First-principles data

An O atom (bonded to 1 Ga at 1.89 Å and 2 In at 2.06 to 2.12 Å; 4.4 Å from the defect's centre; 4.4 Å into the amorphous InGaZnO4 from the interface) at C on O's site with added H (charge +5; 2.7 Å into the amorphous InGaZnO4 from the interface) in a stack of a-Al2O3-coated a-InGaZnO4 was studied in PBEsol ΔSCF on HSE06 geometries (remark: atoms' shifts narrowly missed their lab check; one small model of the interface; includes a wider rearrangement of the stack; atoms move off their sites), where its O 1s chemical shift from the average binding energy in the bulk-like region of the amorphous InGaZnO4 in the absence of the defect equals 0.21 eV, its O 1s ΔBE (initial-state part, ref. mean BE inside a-InGaZnO4 without the defect) equals 0.08 eV and its total minus initial-state O 1s BE shift, both measured from the mean line inside the amorphous InGaZnO4 with the defect absent equals 0.13 eV.